With DFT-r2SCAN, we obtain for NiAlO3 (space group P-1) a bulk modulus of 232 GPa.

With DFT-r2SCAN, we obtain for the (11-20) surface of MgTi2O4 (space group R3m) a surface energy of 1.58 J/m2.

With DFT-PBEsol, we obtain for Ac5GeTe4 (space group No. 87) a shear modulus of 26 GPa and a Young's modulus of 68 GPa.

Calculations on chalcopyrite ZnSiP2 (space group I-42d) (temperature: 300, grain: 1) with Boltzmann equation in r²SCAN+rVV10 yield a mean lattice thermal conductivity at 300 K by the Boltzmann equation in r2SCAN of 28.75 W/(m K), a lattice thermal conductivity in its worst direction at 300 K by the Boltzmann equation in r2SCAN of 28.66 W/(m K), a ratio of the best direction's lattice thermal conductivity to the worst's at 300 K by the Boltzmann equation in r2SCAN of 1.00, a mean width of the phonons, as a share of their frequency, at 300 K by the Boltzmann equation in r2SCAN of 0.63 %, a share of the lattice thermal conductivity that is tunnelling between modes at 300 K by the Boltzmann equation in r2SCAN of 0.55 % and a mean lattice thermal conductivity in grains of 1 nm at 300 K by the Boltzmann equation in r2SCAN of 0.673 W/(m K).

With DFT-r2SCAN, we obtain for KPd2Pb (space group Pmmn) a root-mean-square Fermi velocity of 6.97 10⁵ m/s, a plasma frequency along a of 6.12 eV, a plasma frequency along b of 3.93 eV and a plasma frequency along c of 1.25 eV.

With DFT-r2SCAN, we obtain for tetragonal WCaO4 a lattice thermal conductivity along a at 300 K by the Boltzmann equation in r2SCAN of 2.93 W/(m K), a lattice thermal conductivity along b at 300 K by the Boltzmann equation in r2SCAN of 2.93 W/(m K), a lattice thermal conductivity along c at 300 K by the Boltzmann equation in r2SCAN of 2.65 W/(m K), a free path beyond which half of the heat is carried at 300 K by the Boltzmann equation in r2SCAN of 11.1 nm, a mean lattice thermal conductivity with one isotope of each element at 300 K by the Boltzmann equation in r2SCAN of 2.85 W/(m K) and a share of the heat-carrying phonons' scattering that is by four-phonon collisions at 300 K by the Boltzmann equation in r2SCAN of 5.0 %. When it is measured, the thermal conductivity is 4.6 W/(m K) (single crystal).

With DFT-r2SCAN, we obtain for AlZn11Y (space group No. 12) a phonon-limited resistivity at 300 K along the best direction in r2SCAN, with any correction for spin-orbit coupling of 10.35 μΩ cm.

With HSE06+D3, we obtain for Ho2CF2 (space group No. 164) (remark: 4f moments left out) a magnetic moment of 0.00 μB/atom.

Calculations on V2CuO6 (space group No. 2) with Boltzmann equation in the hybrid HSE06 (remark: without scattering by spins) yield a ratio of the best direction's lattice thermal conductivity to the worst's at 300 K by the Boltzmann equation in HSE06 of 2.76, a lattice thermal conductivity in its worst direction at 300 K by the Boltzmann equation in HSE06 of 2.37 W/(m K), a mean lattice thermal conductivity at 300 K by the Boltzmann equation in HSE06 of 4.48 W/(m K) and a mean lattice thermal conductivity in HSE06 at 300 K in grains of 50 nm of 3.6 W/(m K).

With DFT-r2SCAN, we obtain for Cd2CuBSe4 (110) (space group No. 82) a surface energy of 0.65 J/m2.

With r²SCANh, we obtain for RbTaS5 (space group P21/c) a formation energy of -0.98 eV/atom.

Calculations on Nb2S (space group No. 129) with vdW-DF3-opt2 yield a magnetic moment of 0.00 μB/atom.